{"formula": "monoclinic HfPtS4", "sg": "No. 10", "case": "uniaxial strain ε = -1% along [100]", "xc": "MACE-MPA-0+D3(BJ) (machine-learned potential)", "volume per atom [Å³/atom]": 19.8}
{"formula": "hexagonal CdSe", "xc": "PBEsol+D3", "calculated band gap E_g [eV]": 0.62, "expt.": "band gap 1.75 eV (n-type)"}